Ga4 Ge1 S7 (Pc, #7)
functional: r2SCAN meta-GGA
electron effective mass along the a axis: 0.27 m_0
electron effective mass along [010]: 0.40 m_0
effective mass of electrons along the ab-plane normal: 1.4 m_0